Simulation summary

compound & space group & method & result \\
\hline
monoclinic Bi4ZrScY2 & No. 10 & r2SCAN+rVV10 & distance between the nearest scandium and bismuth atoms 3.00 Å; distance between the nearest zirconium and bismuth atoms 3.01 Å; distance between the nearest yttrium and bismuth atoms 3.11 Å \\
monoclinic LaCaF5 & No. 15 & r2SCAN meta-GGA & distance between the nearest calcium and fluorine atoms 2.35 Å; distance between the nearest lanthanum and fluorine atoms 2.36 Å \\
tetragonal ZrSrO2S & No. 99 & r2SCAN meta-GGA & distance between the nearest zirconium and oxygen atoms 2.07 Å; distance between the nearest zirconium and sulfur atoms 2.46 Å; distance between the nearest strontium and oxygen atoms 2.56 Å \\
tetragonal NiBaN & No. 131 & r2SCAN meta-GGA & distance between the nearest nickel and nitrogen atoms 1.81 Å; distance between the nearest barium and nitrogen atoms 2.79 Å \\
trigonal ordered Ta0.75Nb0.25V2 & No. 156 & r2SCAN meta-GGA & V–V nearest-neighbor distance 2.49 Å; distance between the nearest tantalum and vanadium atoms 2.89 Å; distance between the nearest niobium and vanadium atoms 2.90 Å \\
orthorhombic PdY3Ge2 & No. 62 & r2SCAN meta-GGA & distance between the nearest palladium and germanium atoms 2.61 Å; distance between the nearest yttrium and palladium atoms 2.89 Å \\
orthorhombic VAsO4 & No. 52 & r2SCAN meta-GGA & distance between the nearest vanadium and oxygen atoms 1.65 Å; distance between the nearest arsenic and oxygen atoms 1.82 Å \\
orthorhombic Y2Si & No. 63 & r2SCAN meta-GGA & distance between the nearest yttrium and silicon atoms 2.92 Å \\
C24H22Cl6N6O4Zn & C2 & r2SCAN+rVV10 & distance between the nearest zinc and chlorine atoms 2.26 Å \\
SrCaAgAu & Amm2 & r2SCAN meta-GGA & distance between the nearest silver and gold atoms 2.87 Å; distance between the nearest calcium and silver atoms 3.18 Å; distance between the nearest strontium and gold atoms 3.21 Å \\
monoclinic RbAgS2O8 & No. 12 & r2SCAN meta-GGA & distance between the nearest sulfur and oxygen atoms 1.44 Å; distance between the nearest silver and oxygen atoms 2.03 Å; distance between the nearest rubidium and oxygen atoms 2.92 Å \\
monoclinic BaCs5I6 & No. 12 & r2SCAN+rVV10 & distance between the nearest barium and iodine atoms 3.50 Å; distance between the nearest cesium and iodine atoms 3.78 Å \\
tetragonal LaBaGe & No. 129 & r2SCAN meta-GGA & distance between the nearest lanthanum and germanium atoms 3.21 Å; distance between the nearest barium and germanium atoms 3.45 Å \\
tetragonal Bi3EuO4Br4 & No. 99 & r2SCAN+rVV10 & distance between the nearest bismuth and oxygen atoms 2.30 Å; distance between the nearest europium and oxygen atoms 2.31 Å; distance between the nearest bismuth and bromine atoms 3.16 Å; distance between the nearest europium and bromine atoms 3.16 Å \\
tetragonal NiHfAs2 & No. 129 & r2SCAN meta-GGA & distance between the nearest nickel and arsenic atoms 2.37 Å; As–As nearest-neighbor distance 2.68 Å; distance between the nearest hafnium and arsenic atoms 2.83 Å \\
NbRhGe & P-6m2 & r2SCAN meta-GGA & distance between the nearest rhodium and germanium atoms 2.48 Å; distance between the nearest niobium and rhodium atoms 2.86 Å \\
monoclinic C10H8N2O2 & No. 15 & r2SCAN+rVV10 & distance between the nearest carbon and hydrogen atoms 1.08 Å; distance between the nearest oxygen and nitrogen atoms 1.29 Å; distance between the nearest carbon and nitrogen atoms 1.36 Å \\
TbCu2In & Fm-3m & r2SCAN meta-GGA & distance between the nearest copper and indium atoms 2.85 Å; distance between the nearest terbium and copper atoms 2.85 Å \\
monoclinic Fe2GeP & No. 14 & r2SCAN meta-GGA & distance between the nearest iron and phosphorus atoms 2.22 Å; distance between the nearest iron and germanium atoms 2.41 Å \\
monoclinic Ir3RuFe & No. 12 & r2SCAN meta-GGA & distance between the nearest iron and iridium atoms 2.61 Å; distance between the nearest ruthenium and iridium atoms 2.65 Å \\
monoclinic V2NaCl8 & No. 12 & r2SCAN+U+rVV10 & distance between the nearest vanadium and chlorine atoms 2.16 Å; distance between the nearest sodium and chlorine atoms 2.76 Å \\
CrB-type GaNd & - & r2SCAN meta-GGA & Ga–Ga nearest-neighbor distance 2.62 Å; distance between the nearest neodymium and gallium atoms 3.16 Å \\
orthorhombic C2H8N6O2 & No. 33 & r2SCAN+rVV10 & distance between the nearest hydrogen and nitrogen atoms 1.02 Å; distance between the nearest carbon and oxygen atoms 1.25 Å \\
triclinic NpTl5S5 & No. 2 & r2SCAN+rVV10 & distance between the nearest neptunium and sulfur atoms 2.51 Å; distance between the nearest thallium and sulfur atoms 2.93 Å \\
triclinic C18H10F8 & No. 2 & r2SCAN+rVV10 & distance between the nearest carbon and hydrogen atoms 1.08 Å; C–C nearest-neighbor distance 1.35 Å; distance between the nearest carbon and fluorine atoms 1.35 Å \\
orthorhombic Hg2HF5 & No. 63 & r2SCAN meta-GGA & distance between the nearest hydrogen and fluorine atoms 1.14 Å; distance between the nearest mercury and fluorine atoms 2.18 Å \\
monoclinic CoCuAg2F6 & No. 14 & r2SCAN+U & distance between the nearest copper and fluorine atoms 1.89 Å; distance between the nearest cobalt and fluorine atoms 2.01 Å; distance between the nearest silver and fluorine atoms 2.40 Å \\
monoclinic AgCoLa2 & No. 11 & r2SCAN meta-GGA & Ag–Ag nearest-neighbor distance 2.87 Å; distance between the nearest lanthanum and cobalt atoms 2.90 Å \\
trigonal Zn2Au2Sr3Sb4 & No. 164 & r2SCAN+rVV10 & distance between the nearest gold and antimony atoms 2.68 Å; distance between the nearest zinc and antimony atoms 2.76 Å; distance between the nearest strontium and antimony atoms 3.36 Å \\
tetragonal GaRh4Mg2Ge & No. 123 & r2SCAN meta-GGA & distance between the nearest magnesium and rhodium atoms 2.61 Å; distance between the nearest rhodium and germanium atoms 2.61 Å; distance between the nearest rhodium and gallium atoms 2.63 Å \\
rhombohedral U3AgLi4S8 & No. 166 & r2SCAN meta-GGA & distance between the nearest lithium and sulfur atoms 2.68 Å; distance between the nearest uranium and sulfur atoms 2.72 Å; distance between the nearest silver and sulfur atoms 2.80 Å \\
tetragonal RuCo4Sc5 & No. 123 & r2SCAN meta-GGA & distance between the nearest scandium and cobalt atoms 2.70 Å; distance between the nearest scandium and ruthenium atoms 2.74 Å \\